| compound | space group | system | functional | average nearest-neighbor distance [angstrom] | shortest Ge–X distance (X in the first shell) [angstrom] | longest Ge bond length in the first coordination shell [angstrom] |
|---|---|---|---|---|---|---|
| hexagonal GeSb4Te7 | P-3m1 | +2% biaxial strain in the (0001) plane, other dimensions held | rVV10 | 3.103 | 3.096 | 3.096 |